{"formula": "CH3C(O)2CC(C)O adsorbate on Mo(110)", "xc": "rev-vdW-DF2", "remark": "some starts fell apart, so it may be short-lived", "net charge of the adsorbed species by Bader analysis [e]": -3.02, "ΔΦ_ads at an area of 1.12 nm² per adsorbate [eV]": -0.08, "highest-frequency harmonic mode of the adsorbate [cm-1]": 3041}